cubic TiBaO$_3$, 3 GPa by SCAN → theoretical band-gap energy 2.16 eV; vs measured: TiBaO3 (Pm-3m) at ambient pressure: band gap = 3.41 eV (thermal gap from high-temperature equilibrium conductivity (above 600 C), conductivity minimum vs PO2)